First-principles data

optB88-vdW//rev-vdW-DF2 gives surface decomposition of CH2C(CH2)NH* to CH2C(CH2)N* + H* on the Si termination of CoSi2(111) (remark: the same calculation in rev-vdW-DF2 missed its lab check) an ETS − EIS, with the adsorbed reactant as initial state of 1.00 eV.

optB88-vdW//rev-vdW-DF2 gives Al(CH3)2Cl* → Al(CH3)2* + Cl* on Ni(111) (remark: the same calculation in rev-vdW-DF2 missed its lab check; a bond is so stretched that an adsorbate may be little more than its pieces; a pose with a barely broken bond is lower; the path may not begin at the reactant's pose; it probably has a faster way to split) an ETS − EIS, with the adsorbed reactant as initial state of 0.00 eV.

optB88-vdW//rev-vdW-DF2 gives the reaction Ru(acac)3* → Ru(CH3C(O)CC(CH3)O)(acac)2* + H* on Al-terminated RuAl(100) (acac: acetylacetonate) (remark: the same calculation in rev-vdW-DF2 missed its lab check; a much lower path may exist) an ETS − EIS, with the adsorbed reactant as initial state of 2.04 eV and an apparent activation energy relative to the gas-phase reactant of -1.81 eV.

rev-vdW-DF2 predicts that the reaction Ir(acac)3* → Ir(CH3C(O)CHC(CH2)O)(acac)2* + H* on Si-terminated IrSi(011) (axes b < a < c) (acac: acetylacetonate) (remark: this method missed its lab check; the barrier may be too low, as DFT didn't follow the whole path) has an ETS − EIS, with the adsorbed reactant as initial state of 1.17 eV and an apparent activation energy relative to the gas-phase reactant of -0.79 eV.

rev-vdW-DF2 gives the reaction CHOH* → CH* + OH* on Al-terminated γ-TiAl(110) (remark: this method missed its lab check) an ETS − EIS, with the adsorbed reactant as initial state of 0.02 eV.

rev-vdW-DF2 gives the reaction Ni(CH2CHCH2)(Cp)* → Ni(CH2CHCH)(Cp)* + H* on Al/Ni-terminated NiAl(110) precovered with 2.1 CH2CHCH2 per nm² (slab area 0.94 × 10⁻¹⁴ cm² per cell) (remark: this method missed its lab check on clean surfaces' barriers) an ETS − EIS, with the adsorbed reactant as initial state of 1.31 eV, an apparent activation energy relative to the gas-phase reactant of 0.60 eV and a change in apparent activation energy relative to the clean surface, both measured from the gas phase of 0.23 eV.

optB88-vdW//rev-vdW-DF2 predicts that surface decomposition of AlH2Br* to AlHBr* + H* on the Al termination of Al3Ta(110) (remark: the same calculation in rev-vdW-DF2 missed its lab check; the top lies below the separated reactants or products) has an ETS − EIS, with the adsorbed reactant as initial state of 0.57 eV and an apparent activation energy relative to the gas-phase reactant of -1.56 eV.

optB88-vdW//rev-vdW-DF2 gives CH3NHCH2* → CH3NHCH* + H* on W(110) (remark: the same calculation in rev-vdW-DF2 missed its lab check) an ETS − EIS, with the adsorbed reactant as initial state of 0.59 eV.